Calculated properties

1. melt-quenched amorphous In0.38Ga0.35Sn0.27O1.635: r2SCAN+rVV10 (remark: a learned potential made the glass) density 6.32 g/cm³
2. amorphous Si71P18Y11 oxide: r2SCAN+rVV10 (remark: a learned potential made the glass) Cahill-Pohl minimum thermal conductivity at 300 K 0.96 W/(m K), Cahill-Pohl minimum thermal conductivity at high temperature 1.1 W/(m K), longitudinal speed of sound 5.25 km/s, transverse speed of sound 3.08 km/s